DFT results

We ran B3LYP-D4/C-PCM on the intermediate in the aqueous cleavage of the W-N bond of WO2(OH)-NHWO2OH (a cluster model of the oxidised surface of a nitride of W) by F⁻ (3 further explicit waters, etchant at 1 mol/L, a path on which the metal first binds the new group; at this point: with the bond whole and a new group other than water on the metal) and found that its W–N_LG distance (LG: leaving group) is 2.150 Å, its tungsten–fluorine distance in the new bond is 2.022 Å and its angle between the newly formed bond and the leaving-group bond is 80 °.